First-principles data

gaseous ZnCpMe⁺, doublet, rearranged, cation of: (cyclopentadienyl)(methyl)zinc
functional: ωB97X-D3(BJ)
d_min(Zn–C): 1.921 Å

gaseous Zn(MeCp)2⁻, doublet, rearranged, anion of: bis(methylcyclopentadienyl)zinc
functional: ωB97X-D3(BJ)
d_min(Zn–C): 2.189 Å